Computed values

1. (11$\bar{2}$0) LaMg$_{2}$Sn$_{2}$Zn$_{2}$ surface (No. 166), 9.4 Å thick: MACE-MPA-0 (machine-learned potential) surface energy σ 0.53 J/m2
2. CdZn4Se4Te (Imm2), (100) surface, 8.2 Å film: DFT (PBEsol) surface energy σ 0.34 J/m2
3. Nb2IrPdSi2 (Pmc21), (010) surface, 7.3 Å film: DFT-LDA (remark: doubtful: it includes the strain energy of another functional's geometry) surface energy σ 3.16 J/m2
4. (100) Pb$_{3}$SSe$_{4}$Sn$_{2}$ surface (No. 139), 8.5 Å thick: HSE06 hybrid DFT (remark: doubtful: it includes the strain energy of another functional's geometry) surface energy σ 0.18 J/m2
5. (101) Sc$_{5}$Si$_{3}$ surface (No. 140), 9.5 Å thick: r²SCAN+rVV10 surface energy σ 1.52 J/m2
6. (110) F$_{6}$PdTl$_{2}$ surface (No. 225), 9.0 Å thick: HSE03 (remark: doubtful: it includes the strain energy of another functional's geometry) surface energy σ 0.11 J/m2
7. (110) N$_{2}$O$_{3}$Zr$_{8}$ surface (No. 12), 5.5 Å thick: DFT (PBEsol) surface energy σ 2.05 J/m2
8. (10$\bar{1}$0) Al$_{4}$NiPt$_{2}$ surface (No. 166), 3.6 Å thick: DFT-LDA (remark: doubtful: it includes the strain energy of another functional's geometry) surface energy σ 2.12 J/m2
9. (001) rock-salt indium(II) selenide surface (No. 225), 14.5 Å thick: r²SCAN+SOC surface energy σ 0.25 J/m2
10. (10$\bar{1}$1) CCr$_{2}$Pd$_{2}$ surface (No. 166), 9.6 Å thick: r2SCAN meta-GGA (remark: doubtful: the reference from which the result counts may be unsound) surface energy σ 1.28 J/m2
11. Ag2Cu7 (P-31m), (11-20) surface, 9.1 Å film: DFT (PBEsol) surface energy σ 1.52 J/m2
12. Mg2LaPt2 (I4/mmm), (100) surface, 10.2 Å film: N12 (remark: doubtful: it includes the strain energy of another functional's geometry) surface energy σ 1.17 J/m2